Crystal; Symmetry; Case; Method; Remark; Energy of formation [eV/atom]
Na2CdSiS4; I-42m; -; r2SCAN+D3(BJ); doubtful: it includes the strain energy of another functional's geometry; -1.1
Pb3ZrTiSnO9; Cm; -; MACE-MPA-0 (machine-learned potential); -; -2.2
Sr2MgIn2; P4/mbm; -; r2SCAN; -; -0.4
PbGe3Si14C2; Pm; -; PBEsol; -; 0.3
HfTiVSe6; Cm; freestanding sheet, 1 ML; r2SCAN+D3(BJ); -; -1.1
Au12ZnCu3; Im-3m; -; PBEsol; -; -0.1
VCo2NiSi5; P3m1; -; PBEsol; -; -0.5
Pd8GaGe2; Immm; -; TM; doubtful: it includes the strain energy of another functional's geometry; -0.5
niobium ditelluride; P63/mmc; freestanding sheet, 1 ML; OFR2; doubtful: it includes the strain energy of another functional's geometry; -0.4
BaSrGa6AlIn; Imm2; -; r2SCAN; -; -0.4
AlInGa6As2Sb6; Cm; -; r2SCAN; -; -0.2
SnGe2SiTe4S4; P2; -; SCAN+rVV10; doubtful: it includes the strain energy of another functional's geometry; -0.2